Simulation summary

r2SCAN+rVV10 run on α-cristobalite SiO2(101) at a surface fluorine density of 4.9 nm⁻², ligand transfer F* + SiCl3(CH3) → Cl* + SiFCl2(CH3), which hands Cl to a top Si atom (originally bonded to 3 O and 1 F), A = 1.63 nm² per surface cell finished: Bader charge of the reacting F atom at the transition state = -0.91 e, Bader charge of the reacting Cl atom at the transition state = -0.72 e
r2SCAN+rVV10 run on α-AlF3(01-12) at its sixfold site, ligand transfer F* + SiCl4 → Cl* + SiFCl3, which hands Cl to a top Al atom (originally bonded to 6 F; already with 1 Cl in place of as many F), 1.92 nm² cell finished: Bader charge of the reacting F atom at the transition state = -0.91 e, Bader charge of the reacting Si atom at the transition state = 3.04 e, Bader charge of the reacting Cl atom at the transition state = -0.73 e
r2SCAN+rVV10 run on fluorinated (0001)-oriented alpha-phase Al2O3, fluorine areal density 15.3×10¹⁴ cm⁻², ligand transfer F* + HBr → Br* + HF, which hands Br to a top Al atom (originally bonded to 3 O and 3 F), A = 1.37 nm² per surface cell finished: Bader charge of the reacting F atom at the transition state = -0.77 e, Bader charge of the reacting H atom at the transition state = 0.68 e, Bader charge of the reacting Br atom at the transition state = -0.68 e
r2SCAN+rVV10 run on W(110) with 8.0 F per nm² on its terrace, etch step *WO2F + *F → WO2F2(g) (the W is an adatom, and takes F from the terrace), 1.13 nm² cell (remark: the saddle may be that of another motion) finished: Bader charge of the reacting F atom at the transition state = -0.69 e
r2SCAN+rVV10 run on LaF3(0001), ligand transfer F* + Al(CH3)3 → CH3* + AlF(CH3)2, which hands CH3 to a top La atom (originally bonded to 9 F), A = 1.33 nm² per surface cell finished: Bader charge of the reacting F atom at the transition state = -0.89 e, Bader charge of the reacting Al atom at the transition state = 2.42 e, Bader charge of the reacting C atom at the transition state = -0.44 e
r2SCAN+rVV10 run on amorphous HfF4, ligand transfer F* + Hacac → acac* + HF, which hands acac to a top Hf atom (originally bonded to 6 F), 1.39 nm² cell (remark: one site of one small amorphous model) finished: Bader charge of the reacting F atom at the transition state = -0.73 e, Bader charge of the reacting Hf atom at the transition state = 2.89 e, Bader charge of the reacting H atom at the transition state = 0.69 e